Computed values

Formula & Symmetry & System & Theory & Electronic density of states near the Fermi level (within about 0.4 eV) [states/eV per atom] \\
\hline
Ta$_{2}$Nb$_{3}$CN$_{4}$ & P3m1 & - & DFT-PBE & 0.291 \\
MoRu$_{2}$Co & P4/mmm & - & AM05 & 0.858 \\
WTaGe$_{2}$Si$_{2}$ & F222 & - & r2SCAN+rVV10 & 0.341 \\
WZrTe4 & Pmn21 & - & DFT (LDA) & 0.517 \\
Si$_{3}$C & R$\bar{3}$m & P$_{\mathrm{Si}}$ (next to 3 C), doped with 16.7% phosphorus & GFN1-xTB (tight binding) & 0.263 \\
ordered Si$_{0.5}$Sn$_{0.5}$ & P3m1 & P$_{\mathrm{Si}}$ (next to 1 Si and 3 Sn), 1 out of 12 & DFT-PBEsol & 0.243 \\
W2AlGaB2 & C2 & Ge substituting for Al, 1 in 5 & DFT-PBEsol & 0.219 \\
famatinite Cu3SbS4 & I-42m & - & DFT (r2SCAN) & 0.220 \\
PtSSe & P3m1 & - & DFT-PBEsol & 0.199 \\
La$_{3}$Pd$_{3}$As$_{4}$ & I$\bar{4}$3d & Zn$_{\mathrm{Pd}}$, doped with 8.33% zinc & r2SCAN+SOC & 0.683 \\
RuCoNi$_{2}$Si$_{8}$ & P2/m & Zn$_{\mathrm{Ni}}$ (site 2 of 2), 1 out of 4 & rSCAN & 0.250 \\
NbSiC$_{2}$ & P6$_{3}$mc & - & DFT (LDA) & 0.400 \\